* third intermediate in the aqueous cleavage of the Si-N bond of Si(NH2)2-NH in the ring Si(NH2)2NH(SiH2NH)3 (a cluster model of silicon nitride) by F⁻, 3 further explicit waters, etchant at 1 mol/L, associative path; at this point: adduct: ωB97M-V/SMD//B3LYP-D4 Si-N Wiberg bond order (bond to the leaving group) 0.38, intrinsic atomic orbital charge on the central Si 1.75 e, intrinsic atomic orbital charge on the leaving N -0.97 e, Si-F Wiberg bond order (new bond) 0.47
* dissociation of adsorbed Ni(CH3)Cl into adsorbed NiCl and CH3 on the Al-terminated Ni2Al3(10-11) surface: optB88-vdW//rev-vdW-DF2 (remark: this method puts whole depositions too far uphill) reaction energy (each species adsorbed separately) -0.39 eV
* bare m-HfO2(001) surface, F atom (in F3Si; bonded to Si, and to Hf of the surface) of reacted SiF4 (split into F3Si (on Hf and O) and F (on Hf)), coverage 0.95 × 10¹⁴ cm⁻²: r2SCAN ΔSCF on r2SCAN+rVV10 geometries (remark: not checked against measurements; the surface is metastable, as it has a lower form; other products may be lower) core-level F 1s binding-energy shift (relative to F bonded to Si in gaseous SiF4) -0.55 eV, initial-state part of the F 1s shift (relative to F bonded to Si in gaseous SiF4) 1.32 eV, final-state (screening) part of the F 1s shift (relative to F bonded to Si in gaseous SiF4) -1.87 eV
* Si2N2O (Cmc21), F on O's site next to F on O's site, charge -1, spin 1/2, about Cs symmetry, nucleus: Si with 1 O at 1.64 Å and 3 N at 1.72 to 1.73 Å, 3.03 Å from the atom with the most spin, mean of 2 alike: r2SCAN on HSE06 geometries (remark: this charge is never the stable one) net spin on the atom (in its Voronoi cell) 0.010 electrons